First-principles data

Cd4GeSiO8 (P2/m) was studied in SevenNet-l3i5+D3(BJ) (machine-learned potential), where its shear modulus (Hill average) equals 54.56 GPa, its Young's modulus (Hill average) equals 148.1 GPa, its Poisson's ratio (Hill average) equals 0.357, its longitudinal speed of sound in a polycrystal equals 5.906 km/s, its transverse speed of sound in a polycrystal equals 2.786 km/s and its elastic Debye temperature equals 414.2 K. ordered PbS0.25Se0.75 (C2/m) was studied in MACE-MPA-0 (machine-learned potential), where its shear modulus (Hill average) equals 22.06 GPa, its Young's modulus (Hill average) equals 56.85 GPa, its Poisson's ratio (Hill average) equals 0.288, its longitudinal speed of sound in a polycrystal equals 3.098 km/s, its transverse speed of sound in a polycrystal equals 1.689 km/s and its elastic Debye temperature equals 181.6 K.